Computed values

At the optB86b-vdW on r²SCAN geometries level, vacancy-mediated migration of Fe in niobium mononitride [P6̄m2] (N sublattice, paired with V_N, rich limits at the elemental references or the onset of spontaneous vacancy formation, other compounds not considered) (remark: the same calculation in r2SCAN missed its lab check; diffusion in real samples may be far faster) shows an activation energy for diffusion including vacancy formation in the niobium-rich limit of 3.23 eV and an activation energy for diffusion including vacancy formation in the nitrogen-rich limit of 5.90 eV.
At the r²SCAN level, the W–Si complex (W_Hf–Si_Hf) in baddeleyite-type hafnium dioxide (total spin moment of 1 μB in the -1 charge state and 2 μB in the -2 charge state, with a metastable structure in the -2 charge state) (remark: may be a broken-symmetry spin state; such energies were too low in their lab check) shows a vertical photoionisation energy for electron release from charge state -2 of 1.26 eV.
At the r²SCAN level, a Ga atom (neighbours O at 1.83, 1.83, 1.89 and 1.90 Å; nearest metal Ga at 3.15 Å; 4.43 Å from the defect) at an O vacancy holding one H (charge 0; as H on metal; the missing O was bonded to 2 Ga and 1 Zn; nearest metals Ga at 1.8 Å, Ga at 1.8 Å, Zn at 1.9 Å, Zn at 3.3 Å and Zn at 3.4 Å) in amorphous Ga-Zn oxide (Ga:Zn = 1:5) (remark: a learned potential made the glass; it may ionize in a larger cell; this form is never the stable one in HSE06) shows a s contribution to the local spin moment in the PAW sphere of 0.003 electrons, a p contribution to the atom's net spin in its projector augmented-wave (PAW) sphere of 0.001 electrons and a d spin density integrated over the atom's PAW sphere of 0.000 electrons.
According to HSE06, Ru on Sn's site in rutile SnO2 [P42/mnm] (charge +1, spin 3/2, about D2h symmetry, nucleus: O with 1 Ru at 1.95 Å and 2 Sn at 2.11 to 2.13 Å, 1.95 Å from the atom with the most spin, mean of 4 alike) has a ¹⁷O principal hyperfine coupling constant (smallest in magnitude) of -1.49 MHz, an intermediate-magnitude principal value of the ¹⁷O hyperfine tensor of 4.99 MHz, a ¹⁷O A-tensor eigenvalue of largest magnitude of -13.9 MHz and a core spin-polarisation contribution to A_iso(¹⁷O) of 5.22 MHz.
According to r²SCAN molecular dynamics, one impact of a neutral 50 eV Ar atom on Mo(110), with half a layer of O in threefold hollows (2×1) (incident along the normal, aimed at a point 0.1 Å from the middle of the widest gap between the top atoms, on a line that passes 1.57 Å from Mo 0.1 Å below the top and 1.60 Å from Mo 0.1 Å below the top, slab at 0 K, depths below the host's highest atom, negative above it) (remark: one trajectory, not a mean) has a projectile nearest-neighbour distance after 132 fs of 3.70 angstrom.
At the r²SCAN level, a Zn atom (bonded to 4 O; 2.72 Å from the defect) at an O vacancy holding one H (charge +1; as H on metal; the missing O was bonded to 1 In and 3 Zn; nearest metals Zn at 2.0 Å, Zn at 2.2 Å, In at 2.6 Å, Zn at 2.7 Å and Zn at 3.2 Å) in amorphous indium zinc oxide with an atomic In:Zn ratio of 1:5 (remark: not checked against measurements; a learned potential made the glass; without the cell's charged background, about 0.2 eV higher per unit of positive charge; with the core hole its sign may differ) shows an initial-state Zn 1s binding energy relative to the average for zinc in the defect-free film of 0.58 eV and an initial-state Zn 1s core-level binding energy shift relative to the same atom in the defect-free structure of 0.44 eV.
According to r²SCAN, an extra Ga atom in amorphous Ta50C25N25 (relaxed from the largest voids, mean over sites) (remark: not checked against measurements; a learned potential made the glass; the glass settled further at some sites) has a formation energy in the Ga-rich limit (bulk Ga reference) of 0.85 eV.
At the r²SCAN level, bulk AlSb (F-43m) in which 1.56% of the aluminum sites are occupied by zinc (impurity density 2.7×10²⁰ cm⁻³) (ordered neutral dopants, r2SCAN+rVV10 lattice parameters of the pristine host, spin-orbit coupling neglected) (remark: not checked against measurements) shows an E_c(L) − E_CBM in the undoped host of 0.229 eV, a doping-induced shift of the L valley relative to the conduction band edge of -0.005 eV, an E_c(Γ) − E_CBM in the undoped host of 0.626 eV and a shift of the Γ-point conduction band valley relative to E_C after doping of -0.005 eV.